First-principles data

Formula & Symmetry & Method & Result & measured \\
\hline
iron sesquioxide (Fe2O3) & R-3, no. 148 & r2SCAN+U & largest atomic moment 3.99 μB; magnetisation 1.09 T; lead of parallel spins over the best other order -162 meV per magnetic atom & Fe2O3 (hematite, R-3c): ordered moment = 4.9 μB (for Fe, bulk); Fe2O3 (γ (maghemite)): saturation magnetisation = 0.524 T \\
Ti2RuO5 & Pmn21, no. 31 & r2SCAN+U & largest atomic moment 1.07 μB & - \\
bixbyite-type dinickel trioxide & - & r2SCAN+U & largest atomic moment 1.19 μB; magnetisation 0.49 T; size of the spin polarisation at Fermi level 100 %; lead of parallel spins over the best other order 28 meV per magnetic atom & - \\
Fe11O16 & P2/m, no. 10 & r2SCAN+U & largest atomic moment 3.97 μB; magnetisation 0.56 T; lead of parallel spins over the best other order -249 meV per magnetic atom & - \\